Calculations on a Zn atom (bonded to 4 O; 3.48 Å from the defect) at an O vacancy (charge +2; the missing O was bonded to 1 Ga and 2 Zn; nearest metals Ga at 1.8 Å, Zn at 2.1 Å, Zn at 2.2 Å, Ga at 3.2 Å and Zn at 3.5 Å) in a-GaZnO (Ga:Zn = 1:1) with r²SCAN (remark: such values missed their lab check; a learned potential made the glass) yield a quadrupole coupling C_Q of ⁶⁷Zn of -19.9 MHz and a field-gradient asymmetry η of 0.79.

With HSE06 on r2SCAN geometries, we obtain for a Zn atom (bonded to 4 O; 3.88 Å from the defect) at an O vacancy (charge +2; the missing O was bonded to 1 Ga and 3 Zn; nearest metals Zn at 2.3 Å, Zn at 2.4 Å, Ga at 2.7 Å, Zn at 2.7 Å and Zn at 3.2 Å) in amorphous Ga-Zn oxide (Ga:Zn = 1:5) (remark: such values missed their lab check; a learned potential made the glass) a quadrupole coupling C_Q of ⁶⁷Zn of -22.6 MHz.